Computed values

Crystal, Symmetry, Theory, Remark, Result
Ta2SiGe, Pmmm, PET-OMat-S (machine-learned potential), without LO-TO splitting, highest zone-center phonon 334 cm⁻¹
SnGe5Si2, P3m1, PW91, -, volume 24.3 Å³ per atom
Bi3SbS6, R3m, SCAN, -, electron effective mass 0.22 electron masses
tetragonal PbTiO3, P4mm, PBEsol, doubtful, theoretical smallest direct gap 2.181 eV